{"compound": "reaction Si(CH3)(OC(CH3)(CHC(CH3)(O)))* → acac* + SiCH3* on Co(0001)", "system": "acac: acetylacetonate", "method": "rev-vdW-DF2", "Si-O bond length in the transition state (breaking bond) [Å]": 2.20, "magnitude of the imaginary vibrational wavenumber at the saddle point, slab kept rigid [cm-1]": 32, "net charge on the adsorbate at the saddle point (Bader partitioning) [e]": -0.66, "ZPE correction to E_a,fwd [eV]": 0.00}
{"compound": "wurtzite BeO", "system": "Ti_{Be}", "method": "r²SCAN", "remark": "this charge state isn't settled; may be far off, from a poor partition", "Bader charge of the Ti atom in charge state -2 [e]": 0.59}
{"compound": "wurtzite ZnO", "space_group": "P63mc", "system": "Mn on Zn's site, net spin 3 μB at charge +2 and 4 μB at charge +1", "method": "HSE", "remark": "from an extrapolated curve; such barriers missed their lab check, and real ones can be far lower", "classical electron capture barrier at charge +2 from the configuration coordinate diagram [eV]": 0.26, "nonradiative electron capture barrier in the Marcus approximation, charge state +2 before capture [eV]": 0.37, "Marcus barrier for hole capture in charge state +1 [eV]": 0.19}
{"compound": "molybdenum replacing one host atom in the outermost plane of the copper (111) surface", "method": "RPBE on rescaled rev-vdW-DF2 geometries", "remark": "the same calculation in rev-vdW-DF2 missed its lab check on pure metals; magnetic, but relaxed without spin", "substitution energy of Mo for Cu relative to bulk Mo and bulk Cu [eV]": 2.27, "energy of the impurity at this site relative to the same kind of site 4.1 Å deep (negative means more stable here) [eV]": 0.47}
{"compound": "reaction Ti(cyclo[CCHCHCHCH])(Cp)* → Ti(Cp)* + cyclo[CCHCHCHCH]* on Si-terminated C49-TiSi2(021) (axes a < c < b)", "method": "RPBE//rev-vdW-DF2", "remark": "this method puts whole depositions too far uphill", "Δ_rE for separately adsorbed species [eV]": 0.43}
{"compound": "amorphous In-Ga-Zn-O (In:Ga:Zn = 2:3:1)", "system": "Ga atom (bonded to 4 O; 3.63 Å from the defect) at an O vacancy holding one H (charge -1; as H on metal; the missing O was bonded to 1 In and 2 Ga; nearest metals Ga at 1.6 Å, Ga at 2.2 Å, In at 2.5 Å, Ga at 2.7 Å and Ga at 3.5 Å)", "method": "r²SCAN", "remark": "such values missed their lab check; a learned potential made the glass; it may ionize in a larger cell; metals trap two of the electrons, and in HSE06 such forms are almost never as stable as charge +1", "C_Q (e²qQ/h) of ⁷¹Ga [MHz]": 22.5, "quadrupolar asymmetry parameter η_Q": 0.58}
{"compound": "one Al atom on substrate-free graphene with a hexagonal six-atom vacancy whose 6 undercoordinated edge atoms are exchanged for O", "method": "r²SCAN+rVV10", "remark": "not checked against measurements; the atom falls into the opening, which then holds it", "out-of-plane migration barrier through the layer from the landing site [eV]": 0.00}
{"compound": "H/Si0.5Ge0.5(100)-(2×1) with two H per dimer (one on each atom)", "system": "band of the bend of GeH bonded to Ge and two Si (mixed with the bend of GeH bonded to three Si; 2 modes per cell) at the reacting site before the step Si-H* + MoO2Cl2 → Si-MoO2Cl* + HCl, lateral cell size 1.2 nm²", "method": "r²SCAN+rVV10", "remark": "one random arrangement of the alloy", "participation of the named motion in the band [%]": 74}
{"compound": "Rh", "space_group": "#225", "system": "He interstitial migration, rate-limiting transition state for 3D diffusion, He adjacent to 4 Rh", "method": "r²SCAN", "lower local-mode energy ħω_⊥ of helium transverse to the path (frozen host) [meV]": 52, "higher vibrational energy ħω of He perpendicular to the migration path (host atoms fixed) [meV]": 52}
{"compound": "amorphous In-Ga-Zn-O (In:Ga:Zn = 4:2:3)", "system": "O atom (bonded to 3 In and 1 Zn; 3.96 Å from the defect) at an O vacancy (charge +2; the missing O was bonded to 2 In, 1 Ga and 1 Zn; nearest metals Zn at 2.0 Å, In at 2.2 Å, Ga at 2.3 Å, In at 2.6 Å and Zn at 3.1 Å)", "method": "HSE06 on r²SCAN geometries", "remark": "such values missed their lab check; a learned potential made the glass", "¹⁷O quadrupole coupling constant (C_Q) [MHz]": -3.94}
{"compound": "hydroxylated monoclinic HfO2(-111), with 2.3 terminal OH and 2.3 bridging OH per nm²", "system": "surface O atom (bonded to 3 Hf, and to Zr of the adsorbate; 1.5 Å below the adsorbate-free surface's top heavy atom) beside the adsorbed product of the step O-H* + ZrCl4 → O-ZrCl3* + HCl, coverage 0.76 per nm²", "method": "r²SCAN+rVV10", "remark": "the product may have lower forms", "smallest bond length d(O–Hf) [Å]": 2.13, "maximum O–Hf bond length [Å]": 2.25, "interatomic distance of the O-Zr bond (substrate to adsorbate) [Å]": 2.25}
{"compound": "CuAu-ordered AlAs2Ga", "system": "Ir_{Al}, ordered alloy", "method": "DD-RSH-CAM", "remark": "spin-orbit coupling matters here, and is left out; less sure for a partly filled d or f shell; a lower state may be missing", "(2+/1+) double donor level above the valence band [eV]": 0.30, "(2+/1+) double donor level below the conduction band [eV]": 1.73, "(1+/0) donor level above the valence band [eV]": 0.69, "(1+/0) donor level below the conduction band [eV]": 1.35, "(0/1-) acceptor level above the valence band [eV]": 1.03, "(0/1-) acceptor level below the conduction band [eV]": 1.01}